Task: estimate the HSE06 hybrid DFT result for the Ca3ZrPd4(110) surface (P4/mmm, No. 123) (9.6 Å film) (remark: doubtful: it includes the strain energy of another functional's geometry).
Answer: γ_surf 0.82 J/m2

Task: estimate the HISS result for P on the N site (site 2 of 4) in ordered Sc0.625Al0.375N (P2/m, No. 10) (1 in 16).
Answer: computed maximum bandgap in the neighbourhood of the Fermi energy 1.254 eV and computed HOMO-LUMO gap 1.254 eV

Q: What does MS0 give for SrCa3Mg (Pm-3m, No. 221)?
A: The DOS within ~0.4 eV of EF is 0.968 states/eV per atom.

Task: estimate the HSE12s result for the LaSeO3F(010) surface (P2_1/m, No. 11) (3.7 Å film).
Answer: computed minimum direct energy gap 5.451 eV

Task: estimate the HSE06 hybrid DFT result for the Cr3N(11-20) surface (P6_322, No. 182) (6.9 Å film).
Answer: computed E_gap 0.00 eV

Q: What does AM05 give for the TiTaW2(110) surface (F-43m, No. 216) (6.7 Å film)?
A: The DOS within ~0.2 eV of EF is 1.261 states/eV per atom.

Q: What does HSE06 hybrid DFT give for the (11-20) surface of La3As2S (P-3m1) (12.8 Å film)?
A: The WF is 2.72 eV.

Q: What does DFT (PBEsol) give for Fe on the Cr site (site 2 of 2) in MgCr4S8 (R-3m, No. 166) (1 in 8)?
A: The DOS within ~0.4 eV of EF is 0.604 states/eV per atom, the spin polarisation of the electronic states near the Fermi level is 50.76 %, the net spin magnetization integrated over the cell is 19.45 Bohr magnetons and the highest spin magnetic moment among all atomic sites is 2.511 Bohr magnetons.

Task: estimate the DFT (PBEsol) result for GdCuS2 (P2_1/c, No. 14).
Answer: computed E_gap 0.91 eV

Task: estimate the TM result for CaCoO (P4_2/mmc, No. 131).
Answer: DOS within ~0.4 eV of EF 0.460 states/eV per atom, spin polarisation of the electronic states near the Fermi level -89.13 % and highest spin magnetic moment among all atomic sites 1.180 Bohr magnetons

Task: estimate the DFT (PBEsol) result for a slab cut parallel to the (110) plane of MgAg2Cu (about 11 Å thick, with Au for the outermost Ag).
Answer: DOS within ~0.2 eV of EF 0.304 states/eV per atom

Q: What does r2SCAN meta-GGA give for Hf substituting for Zr (site 3 of 3) in ZrNbCN (P3m1) (8.33% Hf)?
A: The DOS within ~0.4 eV of EF is 0.259 states/eV per atom.

Q: What does DFT (PBEsol) give for the TaMo7(10-10) surface (R-3m, No. 166) (3.9 Å film)?
A: The γ_surf is 3.26 J/m2.

Task: estimate the r2SCAN+D3(BJ) result for a neutral missing Te atom (site 1 of 6) in Sc2Te3 (P-1, No. 2) (40-atom cell) (remark: doubtful: the moment doesn't fit the electron count, so bands are partly filled on this k-mesh).
Answer: net spin magnetization integrated over the cell 1.784 Bohr magnetons and highest spin magnetic moment among all atomic sites 0.197 Bohr magnetons

Task: estimate the BLYP result for neutral Ga on the Pt site (next to 2 Ga) in Sr4Pt3Ga (Pmm2, No. 25) (32-atom cell).
Answer: DOS within ~0.4 eV of EF 0.456 states/eV per atom

Task: estimate the vdW-DF2 result for a neutral Au interstitial in Y2Pt3AuAl4 (P-4m2) (30-atom cell, from the pure elements) (remark: doubtful: it includes the strain energy of another functional's geometry).
Answer: E_form 2.83 eV

Q: What does HSE06 hybrid DFT give for a neutral missing Ni atom (next to 3 Au, 3 Bi, 2 In and 6 Ni) in Ni3AuInBi (P3m1, No. 156) (36-atom cell, from the pure elements) (remark: doubtful: it includes the strain energy of another functional's geometry)?
A: The E_form is -0.38 eV.

Q: What does AM05 give for neutral Cu on the Y site in Mg3Y3CuSi2 (P-62m, No. 189) (27-atom cell, from the pure elements) (remark: doubtful: it includes the strain energy of another functional's geometry)?
A: The E_form is 3.11 eV.

Q: What does HISS+SOC give for the Zr2Pt2AlBi(110) surface (I-42d, No. 122) (11.2 Å film)?
A: The VBM depth below vacuum is 4.03 eV.

Q: What does HSEsol give for a neutral missing Ca atom in Ca2AuCu3Ge4 (P-4m2, No. 115) (30-atom cell)?
A: The DOS within ~0.4 eV of EF is 0.358 states/eV per atom.

Q: What does HSE06 hybrid DFT give for the (100) surface of ScGa (Cmcm) (11.9 Å film)?
A: The computed E_gap is 0.00 eV.

Task: estimate the HLE17 result for the AsTe2(10-11) surface (P-3m1, No. 164) (15.0 Å film).
Answer: WF 5.66 eV

Q: What does MACE-MPA-0+D3(BJ) (machine-learned potential) give for a neutral Sb-on-In antisite (site 4 of 4) in CdIn4Sb4Se (Cm) (30-atom cell, from the pure elements)?
A: The E_form is 1.13 eV.

Q: What does DFT (PBEsol) give for ordered MgS0.2Se0.8 (I-4, No. 82)?
A: The orientationally averaged effective hole mass (harmonic average) is 0.540 m0, the Hill-averaged shear modulus GH is 15.63 GPa, the Young's modulus (Voigt–Reuss–Hill average) is 42.46 GPa, the elastic stiffness c11 is 66.76 GPa, the elastic stiffness c12 is 38.93 GPa and the elastic stiffness c13 is 44.25 GPa.

Task: estimate the PBEsol+D3 result for the ordered CaSe0.8Te0.2(001) surface (I4/m, No. 87) (9.0 Å film).
Answer: VBM depth below vacuum 4.53 eV

In experiments on Co (Fm-3m), the saturation moment per atom is 1.7 μB (close-packed cubic).
Task: estimate the PBEsol+SOC result for fcc Co.
Answer: net spin moment 1.61 Bohr magnetons per atom

Q: What does r2SCAN+rVV10 give for Sc5Al3 (P4/mmm, No. 123)?
A: The DOS within ~0.4 eV of EF is 0.832 states/eV per atom.

Task: estimate the HSE06 hybrid DFT result for the CaPtP(110) surface (Pmc2_1, No. 26) (7.7 Å film) (remark: doubtful: it includes the strain energy of another functional's geometry).
Answer: γ_surf 1.35 J/m2

Task: estimate the r2SCAN meta-GGA result for a neutral missing Al atom in CaPtZnAl2 (I4mm, No. 107) (25-atom cell, from the pure elements).
Answer: E_form 1.90 eV

Task: estimate the r2SCAN+SOC result for Ga3B2NP4 (R3m, No. 160).
Answer: computed E_gap 0.00 eV

Task: estimate the rVV10 result for a 2D slab of ordered HfSe1.5Te0.5 (Pm, No. 6) (2 layers).
Answer: conduction band minimum below the vacuum level 5.04 eV

Experiment gives CoI2O6 (phase not stated) a formation enthalpy of -520.2 kJ/mol (298.15 K).
Q: What does DFT (PBEsol) give for CoI2O6 (P2_1, No. 4)?
A: The E_f is -0.52 eV atom⁻¹.